Computed values

[RPBE on r2SCAN+rVV10 geometries] a shorted capacitor of wurtzite Al0.67Sc0.33N (0001) between Ti-ended TiN(111) electrodes, 8 cation planes thick, ordered alloy with zigzag chains of the rarer cation, rock-salt TiN strained to fit the film, abrupt single-domain model, with Nb in place of the metal of the electrode's first plane at its top interface, polarized toward the top interface (remark: not checked against measurements; the electrode is strained by up to 5.6%): shift of the top interface's electron barrier from the unmodified interface's = -0.12 eV
[TASK on r2SCAN+rVV10 geometries] short-circuited Mo(110)/wurtzite Al₀.₆₇Sc₀.₃₃N(0001)/Mo(110) capacitor, 8 cation planes thick, ordered alloy with zigzag chains of the rarer cation, bcc Mo strained to fit the film, abrupt single-domain model, with Ru in place of the metal of the electrode's first plane at its top interface, polarized toward the top interface (remark: not checked against measurements; an electrode reconstructed): shift of the top interface's electron barrier from the unmodified interface's = -0.11 eV